{"compound": "Ba₂O₆SbTl", "space_group": "No. 225", "method": "r²SCAN", "electronic permittivity by r2SCAN": 5.35}
{"compound": "Na2H2S3O10F2", "space_group": "C2", "method": "r²SCAN", "electronic permittivity by r2SCAN": 1.93}
{"compound": "HfK₂O₃", "space_group": "No. 12", "method": "r²SCAN", "electronic permittivity by r2SCAN": 3.30}
{"compound": "hemimorphite (Zn₄Si₂O₇(OH)₂·H₂O)", "method": "r²SCAN", "electronic permittivity by r2SCAN": 2.68}
{"compound": "In2SnBr6", "space_group": "R3", "method": "r²SCAN", "electronic permittivity by r2SCAN": 4.48}
{"compound": "Bi2Si2O7", "space_group": "P21/m", "method": "r²SCAN", "electronic permittivity by r2SCAN": 3.96}
{"compound": "I-Cu₂S₄W", "space_group": "No. 121", "method": "r²SCAN", "electronic permittivity by r2SCAN": 5.75}
{"compound": "Mg₂O₄Si", "space_group": "No. 122", "method": "r²SCAN", "electronic permittivity by r2SCAN": 2.66}
{"compound": "BrCl₂CsSn", "space_group": "No. 123", "method": "r²SCAN", "electronic permittivity by r2SCAN": 5.83}
{"compound": "Cs2AlF7", "space_group": "P4/mmm", "method": "r²SCAN", "electronic permittivity by r2SCAN": 2.14}
{"compound": "BaReO3N", "space_group": "P41", "method": "r²SCAN", "electronic permittivity by r2SCAN": 3.47}
{"compound": "Br₃InTl₂", "space_group": "No. 38", "method": "r²SCAN", "electronic permittivity by r2SCAN": 5.94}
{"compound": "PbBi2S4", "space_group": "R-3m", "method": "r²SCAN", "electronic permittivity by r2SCAN": 12.21}
{"compound": "F₆PbRb₂", "space_group": "No. 63", "method": "r²SCAN", "electronic permittivity by r2SCAN": 2.49}
{"compound": "CdSnTe₄Tl₂", "space_group": "No. 121", "method": "r²SCAN", "electronic permittivity by r2SCAN": 11.74}
{"compound": "BaHfN₂", "space_group": "No. 129", "method": "r²SCAN", "electronic permittivity by r2SCAN": 6.50}
{"compound": "CuMgP", "space_group": "No. 62", "method": "r²SCAN", "electronic permittivity by r2SCAN": 13.24}
{"compound": "Ba2YPaO6", "space_group": "Fm-3m", "method": "r²SCAN", "electronic permittivity by r2SCAN": 4.05}
{"compound": "Ba₃O₃Si", "space_group": "No. 125", "method": "r²SCAN", "electronic permittivity by r2SCAN": 6.62}
{"compound": "ordered Na₂.₅Li₀.₅Sb", "space_group": "No. 187", "method": "r²SCAN", "electronic permittivity by r2SCAN": 6.92}
{"compound": "AsCaRb", "space_group": "No. 129", "method": "r²SCAN", "electronic permittivity by r2SCAN": 5.20}
{"compound": "InCl", "space_group": "R3", "method": "r²SCAN", "electronic permittivity by r2SCAN": 6.43}
{"compound": "CaMgO2", "space_group": "R-3m", "method": "r²SCAN", "electronic permittivity by r2SCAN": 3.38}
{"compound": "KPZn", "space_group": "No. 194", "method": "r²SCAN", "electronic permittivity by r2SCAN": 6.85}
{"compound": "calcite-type BGaO₃", "method": "r²SCAN", "electronic permittivity by r2SCAN": 3.46}
{"compound": "BaP2N4", "space_group": "I-4m2", "method": "r²SCAN", "electronic permittivity by r2SCAN": 3.75}
{"compound": "Al2Si4O11", "space_group": "P1", "method": "r²SCAN", "electronic permittivity by r2SCAN": 2.43}
{"compound": "Al₃B₂O₂₀P₅", "space_group": "No. 5", "method": "r²SCAN", "electronic permittivity by r2SCAN": 2.27}
{"compound": "O₆SeZn₃", "space_group": "No. 146", "method": "r²SCAN", "electronic permittivity by r2SCAN": 4.54}
{"compound": "KORb", "space_group": "No. 166", "method": "r²SCAN", "electronic permittivity by r2SCAN": 3.09}
{"compound": "TlCuPSe3", "space_group": "P21/c", "method": "r²SCAN", "electronic permittivity by r2SCAN": 7.85}
{"compound": "CuS₂Sc", "space_group": "No. 156", "method": "r²SCAN", "electronic permittivity by r2SCAN": 9.41}